Computed values

With r²SCAN, we obtain for interstitial helium in orthorhombic IrSi (#62) (under 1 bar of He, if no compound forms) (remark: not checked against measurements) a log10 of the solubility in He atoms per host atom (100 °C) of -54.7, a log10 of the solubility in He atoms per host atom (400 °C) of -33.4 and a log10 of the solubility in He atoms per host atom (800 °C) of -23.5. Calculations on He at a vacancy trap site in tetragonal Ta (#136) (the lowest of the inequivalent Ta sites, vacancies in equilibrium, under 1 bar of He, if no compound forms) with r2SCAN+rVV10 on rescaled r2SCAN geometries (remark: not checked against measurements) yield a log10 of the solubility in He atoms per host atom (100 °C) of -73.7, a log10 of the solubility in He atoms per host atom (400 °C) of -43.6 and a log10 of the solubility in He atoms per host atom (800 °C) of -29.7.